Computed values

| Crystal | Space group | Theory | Result |
|---|---|---|---|
| Y2Pt3AuSi4 | P-4m2 | r²SCAN | imaginary part of the interband dielectric function at 3 eV 12; imaginary part of the interband dielectric function at 5 eV 8.1 |
| KMgZnCl5 | C2/c | HSE | calculated energy band gap 6.04 eV |
| Mn2Te3 | P21/m | r²SCAN | Mn 3d orbital occupancy per atom 5.4; occupied Mn 3d band center relative to the Fermi level -3.71 eV; Te 5s orbital occupancy per atom 1.9; occupied Te 5s band center relative to the Fermi level -11.40 eV; Te 5p orbital occupancy per atom 4.6; occupied Te 5p band center relative to the Fermi level -2.96 eV |
| Sc4RuCu | P4/mmm | r²SCAN | average partial charge on scandium by Bader partitioning 1.20 e; average partial charge on ruthenium by Bader partitioning -2.46 e; average partial charge on copper by Bader partitioning -2.34 e |